DFT results

- beta-silicon carbide, Br substituting for C (Br$_{\mathrm{C}}$), q = +1, n$_{def}$ = 1 × 10²⁰ cm⁻³, no scattering by free carriers: HSE06 (partly with r²SCAN force constants) + T-matrix and Boltzmann transport (remark: the same calculation in r2SCAN missed its lab check on dopants that give free carriers; the defect's scattering is probably a little low; may not be converged in the phonon mesh; from a small supercell, whose images affect the defect strongly) lattice thermal conductivity κ$_L$ at 300 K including only the force-constant perturbation of the defect 273 W m⁻¹ K⁻¹